Calculated properties

scalar-relativistic LDA gives an isolated neutral P–Hg atom pair (pair energy minus the sum of the isolated-atom energies, lowest state found) (remark: not checked against measurements) an interaction energy at a separation of 0.25 Å of 11067.7 eV, an interaction energy at a separation of 0.3 Å of 7089.8 eV, an interaction energy at a separation of 0.35 Å of 4773.9 eV, an interaction energy at a separation of 0.4 Å of 3323.1 eV, an interaction energy at a separation of 0.45 Å of 2360.9 eV and an interaction energy at a separation of 0.5 Å of 1711.8 eV.
ωB97M-V//r2SCAN+rVV10 predicts that NH3 adsorbed on bare 4H-SiC(11-20) (coverage 0.93 per nm², intact) (remark: the same calculation in r2SCAN+rVV10 missed its lab check) has an E_ad (negative values indicate attraction to the surface) of -2.35 eV.
GGA-PBEsol predicts that Ir(Cu) Σ11 (113)/[1-10] symmetric tilt grain boundary, fcc Ir host with Cu at the boundary (A = 0.86 nm² per solute) (remark: only its sign in r2SCAN was checked against measurements) has a Rice-Wang change in work of separation per solute atom, solute left in its as-cleaved position (negative if embrittling) of -0.63 eV.
binary-encounter-Bethe (BEB) theory on Hartree-Fock orbitals with an ωB97M-V threshold gives gaseous GaFI2 (name: fluorodiiodogallium) (remark: not checked against measurements) a total electron-impact ionization cross section at 100 eV of 12.1 Å², a total electron-impact ionization cross section at 200 eV of 9.43 Å², a total electron-impact ionization cross section at 500 eV of 5.59 Å² and a total electron-impact ionization cross section at 1000 eV of 3.45 Å².
r2SCAN+rVV10//rev-vdW-DF2 predicts that *AlCl3I → *AlCl2I + *Cl on theta-CuAl2(001) (Al-terminated) (remark: the same calculation in rev-vdW-DF2 missed its lab check) has a reaction barrier measured from the adsorbed reactant of 0.12 eV.
GGA-PBEsol predicts that the point defect B_i in α-quartz SiO2 (at the global minimum of its migration energy profile) (remark: a rival form or path lies close; not checked against measurements) has a defect relaxation volume in charge state +3 at E_F = E_VBM of -10.5 Å³ and a relaxation volume (charge state +3, electron reservoir at the CBM) of 27.0 Å³.
HSE gives the O2 interstitial in amorphous In-Ga oxide with a cation ratio of In:Ga = 2:1 (remark: a learned potential made the glass; not checked against measurements, and a related check on crystals missed) a (0/-2) transition level SD over void-adjacent sites of 0.36 eV, a (0/-1) transition level SD over void-adjacent sites of 0.47 eV and a (-1/-2) transition level SD over void-adjacent sites of 0.42 eV.
rev-vdW-DF2 gives SiClCH3 adsorbed on Si-terminated TaSi2(10-12) a shortest adsorbate-surface Si-Si bond length of 2.38 angstrom, a closest Si(ads)–Ta(surf) contact of 2.60 angstrom, an intramolecular C–H bond length of the adsorbed species of 1.10 angstrom, an intramolecular C–Si bond length of the adsorbed species of 1.88 angstrom and an intramolecular Si–Cl bond length of the adsorbed species of 2.11 angstrom.
LAK with a full core hole on r2SCAN geometries gives an O atom (neighbours Zn at 1.98 Å (which has 4 O), In at 2.11 Å (6 O), In at 2.13 Å (6 O), Zn at 2.19 Å (5 O)) in low-density non-crystalline InGaZnO4 (mass density 5.53 g/cm³) (quenched sample no. 1, free of defects, convolved with a 1 eV broadening function, energies calibrated on the observed peak of ZnO) (remark: such values missed their lab check; a learned potential made the glass) an O K-edge onset energy (σ = 0.25 Mb) of 531.41 eV, an E_centroid (O K-edge XAS, 528–548 eV) of 538.32 eV, an E_peak (O K-edge XAS, peak 1 of 2) of 533.4 eV and an E_peak (O K-edge XAS, 2nd of 2 peaks) of 537.9 eV.
rev-vdW-DF2 gives the N_Mo defect 1.1 Å beneath the Si-terminated surface of tetragonal MoSi2(112) (N shifts off the site during geometry optimization) a height of N relative to the top atomic plane of the clean surface of -0.22 angstrom, a deviation of the nitrogen atom from the regular lattice position of 1.61 angstrom, a r(N–nearest Si) of 1.75 angstrom, a q_Bader(N) of -2.18 e and a max. host atom displacement of 0.86 angstrom.
r²SCAN predicts that a Ga atom (bonded to 4 O; 4.00 Å from the defect) at an O vacancy holding one H (charge -1; as H on metal; the missing O was bonded to 1 In and 2 Ga; nearest metals Ga at 1.9 Å, Ga at 2.0 Å, In at 2.2 Å, In at 3.1 Å and Ga at 3.2 Å) in amorphous In-Ga mixed oxide with a molar In-to-Ga ratio of 1:1 (remark: such values missed their lab check; a learned potential made the glass; it may ionize in a larger cell; metals trap two of the electrons, and in HSE06 such forms are almost never as stable as charge +1) has a ⁷¹Ga quadrupole coupling C_Q (eQV_zz/h) of 28.8 MHz and an electric field gradient asymmetry parameter of 0.89.
ωB97M-V//PBE0-D3(BJ) predicts that the gas-phase reaction Rh2Cl6 → 2 RhCl3 (remark: not checked against measurements; a ground state's spin is unsure) has a reaction enthalpy for dissociation at 298 K of 191.8 kJ mol⁻¹.
RPBE//rev-vdW-DF2 gives the reaction Rh(Me-amd)(CO)2(g) + 2 NH3(g) → Rh(s) + 4 HCN(g) + 2 CO(g) + 11/2 H2(g) (Me-amd: N,N'-dimethylacetamidinate) (remark: this method missed its lab check, putting depositions too far uphill) a ZPE-uncorrected reaction energy (electronic energies only) of 8.42 eV, a free energy change of the reaction at 200 °C, 1 bar of each gas of 1.47 eV, a free energy change of the reaction at 300 °C, 1 bar of each gas of 0.33 eV and a free energy change of the reaction at 400 °C, 1 bar of each gas of -0.82 eV.
GGA-PBEsol predicts that the point defect Cu_i in zinc-blende ZnS (space group F-43m) (at the global minimum of its migration energy profile) (remark: not checked against measurements) has a triply degenerate eigenvalue of the elastic dipole tensor (q = +1, E_F = E_v, > 0 for dilatation of the crystal) of 5.6 eV.
transition-state theory on optB88-vdW//r2SCAN+rVV10 predicts that the reaction C4H9S* + H2O → BuSH + OH* at a full inhibitor layer of butanethiol (bound by BuSH + OH* → C4H9S* + H2O; 3.3 per nm²) on amorphous HfO2 surface bearing 6.7 OH groups per nm² (1.19 nm² surface unit cell, gas-phase pressure of 10 Pa) (remark: r2SCAN+rVV10 missed its lab check on layers' densities and losses; an upper limit; from a constrained structure, not a true saddle; one patch of a glass that a learned potential made; with estimated vibrations) has an Arrhenius activation energy for reaction from the adsorbed state (250 °C) of 0.81 eV, a log10(k/s⁻¹) from the adsorbed state at 250 °C of 7.1 and a log10 of the reactive uptake coefficient at 250 °C of -4.5.
r²SCAN gives N occupying the oxygen site in amorphous 2:1:2 In-Ga-Zn oxide (charge state 0, bond lengths N–Ga 1.87 and 1.89 Å, N–Zn 1.95 Å) (remark: a learned potential made the glass) an atoms-in-molecules (AIM) charge on that nitrogen atom of -1.20 e.